- Sb2AsPO8 (space group #6): DFT (r2SCAN) electron effective mass 0.78 m_e
- brucite (MgH2O2), 2D sheet, number of layers: 2: DFT (LDA) (remark: doubtful) electron effective mass 0.47 m_e
- InGaAl2Sb4 (space group #8): DFT (r2SCAN) electron effective mass 0.06 m_e
- Bi2Te3 (space group #166): GLLB-SC electron effective mass 0.11 m_e [measured: electron mass 0.58 m_e (tetradymite, density-of-states)]
- AlGaAs2 (space group #8): WC electron effective mass 0.07 m_e
- Al2CS (space group #160): DFT (r2SCAN) electron effective mass 0.33 m_e
- Cs2AgInCl4F2 (space group #139): DFT (r2SCAN) electron effective mass 0.37 m_e
- Ga2Al2SbAs3 (space group Pm): DFT (r2SCAN) electron effective mass 0.08 m_e
- α-GeS, 2D sheet, number of layers: 2: GLLB-SC electron effective mass 0.40 m_e
- WMoO4 (space group #8): DFT-PBE (remark: doubtful) electron effective mass 0.66 m_e
- KAuO2 (space group P21/c): DFT-PBEsol electron effective mass 0.81 m_e
- Al5InP6 (space group #157): PBE+D3 electron effective mass 0.34 m_e
- Sn2Ge2S3Te (space group #6): rev-vdW-DF2 (remark: doubtful) electron effective mass 0.35 m_e
- YAl2GaN4 (space group P2/m): DFT (r2SCAN) electron effective mass 0.28 m_e
- NaH (space group Fm-3m): DFT-PBEsol electron effective mass 0.46 m_e
- Ga4Al2P3N3 (space group #21): DFT (r2SCAN) electron effective mass 0.19 m_e
- Mg2SnZrO6 (space group #87): DFT (r2SCAN) electron effective mass 0.34 m_e
- 3R-MoS2 (space group #160): PBE+D3(BJ) electron effective mass 0.61 m_e [measured: MoS2 (P63/mmc): electron mass 0.85 m_e (approximate, electron-doped surface layer, density of order 1e13 cm-2, ARPES)]
- HfGeSi4N8 (space group #6): DFT-PBE electron effective mass 0.71 m_e
- GeSb2Se2Te2 (space group #160): rev-vdW-DF2 (remark: doubtful: the gap is so narrow that the bands may be inverted) electron effective mass 0.12 m_e
- Hf2SnGeO8 (space group #119): DFT-PBE electron effective mass 0.43 m_e
- Sc4AlInN6 (space group #6): DFT (LDA) (remark: doubtful) electron effective mass 0.37 m_e
- Li2TaNbO6 (space group #146): mBJ (remark: doubtful) electron effective mass 4.01 m_e
- Zn2CdSn3O6 (space group #8): DFT-PBE electron effective mass 0.19 m_e